Compound; Symmetry; Method; Calculated band gap [eV]
CrRh3O6; #7; r²SCAN; 1.13
TaSbO5; P-1; TASK; 3.78